Computed values

[PBE+D3(BJ)] tungsten sulfoselenide (WSeS) in C2/m, #12, two-dimensional crystal, 2L: ionization potential (IP) = 5.04 eV
[PBEsol] η-AuSn4 in Ccce, (001) surface, 6.5 Å film: mean nearest-neighbor separation = 2.697 Å, slab thickness between the outermost nuclei = 4.855 Å, minimum atomic pair distance r_min = 2.680 Å
[PET-OMat-S (machine-learned potential)] NbMo3S8 in Pmm2, #25, S-site P (site 1 of 4), 1 out of 16 (remark: doubtful: it includes the strain energy of another functional's geometry): energy of substitution = 1.73 eV
[PBE] SnSi2Ge3 in Cm, #8, neutral vacancy on the Ge sublattice (site 4 of 4), 36-atom supercell: mean radial shift ⟨Δr⟩ of the defect's first neighbours (negative if inward) = -0.036 Å, maximum host-atom displacement Δr_max = 0.132 Å
[PBEsol+SOC] Au5Ag, (100)-oriented film, around 14 Å thick, {111} surface in the parent cubic setting, substitutional Pt on the outermost Au sites (remark: doubtful): density of states within about 0.2 eV of the Fermi energy = 0.646 states/eV per atom
[PET-OMat-S (machine-learned potential)] IrPd2 in Cmmm: average volume per atom = 15.0 Å3/atom
[MS2] ordered Sn0.625Si0.375 in P-43m, #215 (remark: doubtful: it includes the strain energy of another functional's geometry): mixing energy relative to Si and Sn in the Fd-3m structure = 175.8 meV/atom
[PBEsol] ordered Sn0.25Ge0.75 in P-3m1, #164, (10-10)-oriented surface, H-terminated 7.2 Å slab: electron affinity χ = 3.81 eV
[PBE] SrAg2As2 in I4/mmm, #139: density of states within about 0.4 eV of the Fermi energy = 0.355 states/eV per atom
[PBEsol] TiAl2 in Cmcm, #63, (001)-oriented surface, 7.5 Å thick film: density of states within about 0.2 eV of the Fermi energy = 0.832 states/eV per atom
[PBEsol] CaIn2Si2 in P2: unit-cell parameter a = 4.347 Å, b lattice parameter = 7.156 Å, c = 4.360 Å
[PET-OMat-S (machine-learned potential)] Al5GaPAs2Sb3 in Pm, #6: average volume per atom = 26.2 Å3/atom
[MACE-MPA-0 (machine-learned potential)] Zr3CN2 in I4/mmm, #139, neutral vacancy on the N sublattice, 30-atom supercell, referenced to the pure elements: energy of formation = 3.58 eV
[PBE] Ga2PSb in R-3m, (11-20) surface, 7.4 Å film: computed band gap = 0.00 eV
[PBEsol] MgZnW2O8 in P2, neutral Mg-on-W antisite (site 1 of 2), 24-atom cell: mean radial shift ⟨Δr⟩ of the defect's first neighbours (negative if inward) = 0.121 Å, maximum host-atom displacement Δr_max = 0.180 Å
[LDA] ordered AlP0.2As0.6Sb0.2 in R3m, #160: wavenumber of the lowest-lying optical phonon at the Brillouin zone centre (negative if imaginary) = 43.75 1/cm